First-principles data

| compound | space group | system | functional | remark | result |
|---|---|---|---|---|---|
| (2×1)-reconstructed Si(100) carrying one H on every dimer atom | - | etch step (*Ge)2(*GeH)SiH + HCl(g) → (*Ge)2SiHCl + *GeH2 (HCl breaking the Si-Ge dimer bond; Ge in place of three of the site's Si neighbours), lateral cell area of 1.18 nm² | transition-state theory on rev-vdW-DF2//r2SCAN+rVV10 | r2SCAN+rVV10 missed its lab check on barriers | common logarithm of the reaction frequency per free site in s⁻¹ at 25 °C, gas supplied at 1 Torr -14.7; common logarithm of the reaction frequency per free site in s⁻¹ at 250 °C, gas supplied at 1 Torr -7.0; common logarithm of the reaction frequency per free site in s⁻¹ at 600 °C, gas supplied at 1 Torr -2.8; log10 of the rate coefficient in s⁻¹ for crossing the activation barrier from the adsorbed state, 25 °C -8.2 |
| aluminum on the indium site near the interface of a-HfO2 on a-In2O3 | - | at a depth of 3.0 Å in amorphous In2O3 from interface 1 | r²SCAN | one site in one model; the glass itself may hold the carrier; the same calculation in HSE06 missed its lab check | (+2/0) charge transition level above the a-In2O3 VBM 0.74 eV |
| Y–Si co-doped polar o-phase ZrO2 (Pca2_1) with Y on 6.25% and Si on 3.12% of cation sites, compensated by vacancies on 1.56% of O sites | - | zero external stress, random alloy modelled by one Zr29Y2SiO63 SQS | r²SCAN | not checked against measurements | arithmetic mean of the Voigt and Reuss bulk moduli 192 GPa; Hill average of the shear modulus, μ_H 88 GPa |
| beta-molybdenum disilicide | - | interstitial Al | HSE | the guest may have taken a host atom's site | shortest Al–Si separation, defect charge +3 2.44 angstrom; shortest Al–Si separation, defect charge +2 2.44 angstrom; shortest Al–Si separation, defect charge +1 2.43 angstrom |
| gas-phase dissociation MoOCl(NMe2)⁻ → MoCl(NMe2)⁻ + O | - | - | ωB97M-V//ωB97X-D3(BJ) | not checked against measurements; a ground state's spin is unsure | ΔE of dissociation at 0 K 6.82 eV |
| amorphous mixed oxide of indium, gallium and zinc in the atomic proportions 4:2:3 | - | Ga atom (bonded to 5 O; 3.87 Å from the defect) at an O vacancy holding two H (charge 0; as two H on metals; the missing O was bonded to 3 In and 1 Zn; nearest metals Zn at 2.1 Å, In at 2.2 Å, In at 2.3 Å, In at 2.5 Å and Zn at 3.1 Å) | LAK on r2SCAN geometries | such values missed their lab check; a learned potential made the glass | ⁷¹Ga quadrupolar coupling constant C_Q 8.7 MHz |
| OH-terminated amorphous HfO2 (6.7 OH nm⁻²) | - | reaction O-H* + Hf(NMe2)4 → O-Hf(NMe2)3* + HNMe2 (Hf(NMe2)4 = tetrakis(dimethylamido)hafnium) at a full inhibitor layer of butylphosphonic acid (bound by BuPO3H2 + OH* → PC4H10O3* + H2O; 3.3 per nm²), less one molecule per cell,, lateral cell area: 1.19 nm² | HSE06-D3(BJ)//r2SCAN+rVV10 | not checked against measurements; one patch of a glass that a learned potential made | energy of the transition state with respect to the separated reactants -0.93 eV; E_a from the adsorbed state 0.17 eV; ΔE_TS, inhibited minus uninhibited surface, each at its best site 1.13 eV |
| (11-24) symmetric tilt boundary about the [1-100] axis in hexagonal close-packed Re | - | - | r²SCAN | - | distance from the centre of the largest interstitial void to the nearest atomic nucleus 1.98 angstrom |
| B19 MoRh | - | - | r2SCAN + spin-orbit coupling | not checked against measurements; the lattice has imaginary phonons at 295 K in one or more functionals | ballistic conductance per unit area across the (111) plane 1.24 ×10¹⁵ S/m²; ballistic conductance per area, mean over all planes 1.16 ×10¹⁵ S/m² |
| InGaZnO4 in a low-density amorphous state at 5.53 g/cm³ | - | Ga atom (bonded to 4 O; to 5 O without the defect; 2.35 Å from the defect) at an O vacancy (charge +2; the missing O was bonded to 3 Ga and 1 Zn; nearest metals Ga at 2.1 Å, Zn at 2.3 Å, Ga at 2.4 Å, Ga at 2.4 Å and Ga at 3.1 Å) | r²SCAN | not checked against measurements; a learned potential made the glass; without the cell's charged background, about 0.2 eV higher per unit of positive charge; with the core hole its sign may differ | initial-state Ga 1s binding energy relative to the average for gallium in the defect-free film 0.06 eV; initial-state contribution to the Ga 1s binding energy shift, referenced to the same atom with no defect present 0.52 eV |
| Ti2N | P42/mnm | Ta migration by the vacancy mechanism, on Ti's site, paired with a vacancy of Ti | optB86b-vdW on r2SCAN geometries | not checked against measurements; activation energies built on it missed their lab check | E_m (3D) 3.01 eV; highest saddle-point energy for solute jumps, relative to the most stable solute–vacancy pair 3.01 eV |
| C54 titanium disilicide | - | C_i migration, path: the lowest for long-range travel along one line | GGA-PBEsol | a rival form or path lies close; not checked against measurements | ΔV_m (> 0 if the migration barrier rises under compression) 5.9 Å³; biaxial strain sensitivity of the activation energy for migration, (001) plane, tension positive -268 meV/%; strain coefficient of the migration energy under uniaxial tension along [100] -81 meV/% |